Computed values

Crystal & Space group & Case & Theory & Remark & Result \\
\hline
Mn4InCo7Si4 & Fd-3m & far pair & r2SCAN meta-GGA & - & average DOS within approximately ±0.4 eV of the Fermi level 0.288 states/eV per atom; spin polarization around the Fermi energy 37.93 %; total spin moment per cell 43.08 Bohr magnetons; maximum site-projected spin moment 3.423 Bohr magnetons \\
triclinic TlAsS2 & P-1 & two-dimensional crystal, 2-layer stack & SG4 & - & ionisation energy 4.69 eV \\
cubic Ag3Pt & Pm-3m & Sc incorporated on the Ag sublattice (ScAg), 1/24 substitution & GGA-PBEsol & - & average DOS within approximately ±0.4 eV of the Fermi level 0.288 states/eV per atom \\
monoclinic PtPdPTe3 & C2/m & - & HSE06 hybrid DFT & doubtful: it includes the strain energy of another functional's geometry & excess enthalpy over a mechanical mixture of P-3m1 Pd2PTe3 and P-3m1 Pt2PTe3 5.244 meV per atom \\
Rb$_2$KAg$_3$Sb$_2$ & No. 166 & neutral Rb antisite on the K site, 32-atom cell, from the pure elements & DFT-LDA & - & energy of formation -0.15 eV \\
tetragonal Ti8CO4 & P-4m2 & neutral Ti vacancy (VTi) (next to 3 O), 26-atom cell, chemical potentials of the pure elements & HSE06 hybrid DFT & doubtful: it includes the strain energy of another functional's geometry & energy of formation 1.56 eV \\
cubic ordered BaZr0.5Ti0.5O3 & Fm-3m & neutral Zr antisite on the Ba site (ZrBa), simulation box of 30 atoms & r2SCAN meta-GGA & doubtful: the moment doesn't fit the electron count, so bands are partly filled on this k-mesh & total spin moment per cell 1.875 Bohr magnetons; maximum site-projected spin moment 0.612 Bohr magnetons \\
trigonal Cu7Pt5 & P3m1 & - & HSE06 hybrid DFT & - & heat of formation -0.16 eV atom⁻¹ \\
trigonal PuRb2Cl6 (10-10) & P-3m1 & 12.5 Å slab & PBEsol+SOC & - & net magnetic moment μ 0.41 μB/atom \\
Nb2SC MAX phase & - & neutral C vacancy (VC), simulation box of 32 atoms & GGA-PBEsol & - & average DOS within approximately ±0.4 eV of the Fermi level 0.425 states/eV per atom \\
Rb3KAg2Sb2 & Pm & Na substituting for K, 1 in 4 & r2SCAN meta-GGA & - & cell length a 6.727 Å; b 6.396 Å; lattice parameter c 7.041 Å; mean dopant–neighbour distance over the 15 closest atoms 3.986 Å; per-atom volume change ΔV/V0 -1.011 % \\
monoclinic CoRh2Se6 (1 1 0) & C2/m & 10.7 Å slab & MACE-MPA-0 (machine-learned potential) & - & surface energy γ 0.83 J/m² \\
orthorhombic Mo3TiS8 & Pmm2 & - & r²SCAN+D3(BJ) & - & cell length a 3.196 Å; b 12.17 Å; lattice parameter c 5.575 Å \\
tetragonal Pt2TaMg (1 1 0) & P4/mmm & 8.1 Å slab & r2SCAN meta-GGA & - & avg. NN distance rNN 2.745 Å; film thickness measured between the outermost atomic centers 6.846 Å; closest atom–atom distance 2.682 Å \\
PtNi2Ag3O6 & C2/m & - & r²SCAN+rVV10 & doubtful: it includes the strain energy of another functional's geometry & heat of formation -0.76 eV atom⁻¹ \\
cubic V3P & Pm-3n & - & GGA-PBEsol & - & calculated bandgap energy 0.00 eV \\